DFT results

Task: estimate the PET-OMat-S (machine-learned potential) result for CsVS$_3$ [#20].
Answer: formation energy from the elements -0.98 eV/atom

Q: What does PBEsol give for RbLuO$_2$ [#194] (remark: without LO-TO splitting)?
A: The top zone-centre optical mode is 488 cm-1.

Q: What does r2SCAN give for GaB$_2$P$_3$ [#156] ((0001)-plane biaxial strain: -1.6%) (remark: without LO-TO splitting)?
A: The top zone-centre optical mode is 768 cm-1.

Task: estimate the HSE12s result for NiRu$_3$ [#12].
Answer: lowest ω$_{opt}$(Γ) (< 0 if imaginary) 105.8 cm-1